DFT results

Calculations on MgHgZn2Te4 in #156 with r²SCAN yield a min. optical phonon freq. at Γ (imag. as negative) of 23.45 1/cm.